First-principles data

Calculations on a Ga atom (bonded to 5 O; to 4 O without the defect; 3.92 Å from the defect) at an O vacancy (charge +2; the missing O was bonded to 1 In and 2 Ga; nearest metals In at 1.9 Å, Ga at 2.0 Å, Ga at 2.6 Å, Ga at 2.7 Å and In at 3.3 Å) in amorphous In-Ga oxide (In:Ga = 1:5) with HSE06 on r2SCAN geometries (remark: such values missed their lab check; a learned potential made the glass; includes a lasting rearrangement of the glass) yield a ⁷¹Ga C_Q of -28.3 MHz.
Calculations on the gas-phase dissociative electron attachment e⁻ + VPhCl3 → VCl3 + Ph⁻ with ωB97M-V//ωB97X-D3(BJ) (remark: not checked against measurements; far from the other functionals) yield a thermochemical onset at 0 K of 0.94 eV.
Calculations on polar orthorhombic (Pca21) HfO2 with Y on 12.5% of the cation sites and W on 6.25% of the cation sites (stress-free, one quasi-random Hf26Y4W2O64 cell, lowest unconstrained path found for polarization reversal in 32 formula units) with r2SCAN+rVV10 (remark: not checked against measurements; the saddle is unconfirmed; its saddle is one of uniform reversal) yield a switching barrier Eb of 28.8 meV per formula unit.
With r2SCAN+rVV10, we obtain for the ligand transfer F* + TaCl5 → Cl* + TaFCl4, which hands Cl to a top Li atom (originally bonded to 5 F) on LiF(100) (surface unit cell of 1.18 nm²) (remark: the saddle may be that of another motion) a Bader charge of the reacting F atom at the transition state of -0.67 e, a Bader charge of the reacting Ta atom at the transition state of 2.70 e and a Bader charge of the reacting Cl atom at the transition state of -0.87 e.
With optB88-vdW//rev-vdW-DF2, we obtain for the reaction Rh(acac)(cod)* + O* → Rh(CH3C(O)CHC(CH2)O)(cod)* + OH* on Rh(111) precovered with 7.6 O per nm² (1.57 nm² cell, acac: acetylacetonate, cod: 1,5-cyclooctadiene) (remark: the same calculation in rev-vdW-DF2 missed its lab check on clean surfaces' barriers; the layer rearranges into a higher form than its reference, and a lower one may exist; the layer has a lower arrangement that the search missed; the search may have missed a lower arrangement of the layer) a barrier height from the separately adsorbed reactants of 1.42 eV.
With rev-vdW-DF2, we obtain for Mo(HBr)NBr3 adsorbed on the Mo/N-terminated (001) surface of β-Mo2N (remark: some starts fell apart, so it may be short-lived) a q_Bader(ads) of -1.27 e, a ΔΦ_ads at an area of 1.08 nm² per adsorbate of -0.17 eV and a highest unscaled harmonic adsorbate frequency ω_max of 2427 1/cm.
With r2SCAN ΔSCF on r2SCAN+rVV10 geometries, we obtain for a C atom (in a molecule with no bond to the surface; bonded to 3 H and C; one of 2 alike) of intact adsorbed tricarbonyl(2,3-dimethylbutadiene)ruthenium on amorphous Al2O3 bearing 7.2 OH groups per square nanometer (adsorbed at an areal density of 0.90/nm²) (remark: not checked against measurements; one small patch, and a learned potential made the glass; the surface is metastable, as it has a lower form) a core-level C 1s binding-energy shift (relative to C bonded to 3 H and C in gaseous Ru(dmbd)(CO)3) of -0.58 eV, an initial-state part of the C 1s shift (relative to C bonded to 3 H and C in gaseous Ru(dmbd)(CO)3) of 0.07 eV and a final-state (screening) part of the C 1s shift (relative to C bonded to 3 H and C in gaseous Ru(dmbd)(CO)3) of -0.65 eV.
With LAK on r2SCAN geometries, we obtain for an O atom (bonded to 1 In, 1 Ga and 2 Zn; 3.93 Å from the defect) at interstitial H (charge +1; as a hydroxyl; nearest metals Ga at 2.3 Å, Zn at 2.4 Å, Zn at 2.4 Å, Ga at 2.7 Å and Zn at 2.7 Å) in amorphous In-Ga-Zn oxide (In:Ga:Zn = 1:3:2) (remark: such values missed their lab check; a learned potential made the glass) a C_Q(¹⁷O) of -1.95 MHz.
Calculations on a 6-atom Nb cluster on TiN(111) terminated by a complete O layer at the positions of the next N layer (minimum-energy configuration found, non-reacted with the surface) with PBEsol (remark: the same calculation in r2SCAN+rVV10 missed its lab check; a larger cell may hold a lower, longer shape; rests on an intact structure that is metastable against reacting with the surface; an idealized termination) yield a fragmentation energy, N → 3 + 3 atoms, both fragments adsorbed of 0.50 eV.
With RPBE//rev-vdW-DF2, we obtain for SiH(CH3)3 adsorbed on Mo(110) precovered with 5.3 Br per nm² (1.12 nm² cell) (remark: the same calculation in rev-vdW-DF2 missed its lab check on clean surfaces; the layer rearranges into a higher form than its reference, and a lower one may exist) a chemisorption or physisorption energy (negative if bound) of 0.75 eV.
With r2SCAN ΔSCF on HSE06 geometries, we obtain for a Si atom (bonded to 4 N at 1.70 to 1.87 Å; 3.1 Å from the defect's centre; 2.3 Å into the amorphous Si3N4 from the interface at the Ga face (0001) of GaN) at an N dangling bond (backed by two Si) (charge +1; 3.6 Å into the amorphous Si3N4 from the interface at the Ga face (0001) of GaN) in a stack of Si3N4 on the polar faces of GaN (remark: atoms' shifts narrowly missed their lab check; one small model of the interface; the frozen core made Si's shifts 12% too large in test molecules) a Si 2p core-electron binding energy shift (ΔCEBE), zeroed at the interior average of the amorphous Si3N4 film without the defect of 0.54 eV.
With r2SCAN+rVV10, we obtain for a single niobium adatom at the B-type step edge, with its triangular microfacet, on aluminum (111) (remark: this method missed its lab check on barriers; the adatom is metastable, as it's lower once it enters or rearranges the surface; it may sink or react before it hops; the adatom is partly embedded, or the surface buckles under it) a diffusion barrier for hopping along the lower step edge of 0.202 eV.
Calculations on a loss peak (mostly the O-H stretch of weakly hydrogen-bonded OH bonded to Si) in the infrared difference spectrum (after less before, reacting groups only, field normal to the surface, 20 cm-1 line width) of the step O-SiMe3* + ZrCp(NMe2)3 → O-Zr(C5H5)(NMe2)2* + SiMe3(NMe2) (earlier: SiMe3(NMe2) binds at O-H and loses NMe2 as HNMe2) on SiO2(101) (α-cristobalite, 4.9 single silanols/nm²) (1.6 nm² supercell) with r2SCAN+rVV10 (remark: such values missed their lab check in r2SCAN+rVV10; the product may have lower forms) yield a wave number (harmonic) of 3695 1/cm.
With RPBE on rescaled r2SCAN geometries, we obtain for the Ta-C pair (Ta on Ru's site and interstitial C) in Ru in P6_3/mmc (96 atoms in the defect-free supercell) (remark: not checked against measurements; only an order of magnitude, with no vibrational entropy) a common logarithm of the equilibrium pair formation constant at 100 °C (pairs over the product of unbound solutes, each normalised per host atom, at infinite dilution) of 3.7 and a common logarithm of the equilibrium pair formation constant at 400 °C (pairs over the product of unbound solutes, each normalised per host atom, at infinite dilution) of 2.5.
Calculations on a C atom (bonded to 3 H and N; one of 6 alike) of intact adsorbed ZrCp(NMe2)3 on bare Cu(111) (coverage 0.67 per nm²) with PBEsol ΔSCF on r2SCAN+rVV10 geometries (remark: its lab check passed, but had no case like this) yield a C 1s core-level binding energy (CLBE, Fermi-level reference, aligned to one measured peak) of 285.42 eV.
Calculations on Al on Si's site next to interstitial O in diamond cubic Si in Fd-3m (net spin 1 μB at charge 0 and 0 μB at charge -1) with r2SCAN (remark: one charge is never the lowest (negative U); such energies were too low in their lab check) yield a vertical emission energy for recombination of a conduction band electron with the defect in charge state 0 of 0.63 eV and a vertical optical ionization energy, hole to the valence band, initial charge state 0 of 0.15 eV.